{"compound": "GaInO4Zn", "space_group": "P2/m", "system": "complex of the In vacancy and a H interstitial, Ga and Zn ordered in rows, charge -1, spin 1/2, on the In site with 6 O at a mean 2.19 Å, about Cs symmetry, nucleus: Zn with 5 O at 1.97 to 2.20 Å, 2.02 Å from the atom with the most spin", "method": "r²SCAN on HSE06 geometries", "quadrupole coupling eQVzz/h of ⁶⁷Zn [MHz]": -11.2, "net spin on the atom (in its Voronoi cell) [electrons]": 0.025}
{"compound": "OZn", "system": "Sb-for-Zn substitution, charge +2, spin 1/2, about C3v symmetry, nucleus: Zn with 4 O at 1.93 to 2.08 Å, 3.35 Å from the atom with the most spin, mean of 6 alike", "method": "PBEsol on HSE06 geometries", "remark": "this charge is never the stable one", "quadrupole coupling eQVzz/h of ⁶⁷Zn [MHz]": 21.7, "net spin on the atom (in its Voronoi cell) [electrons]": 0.005}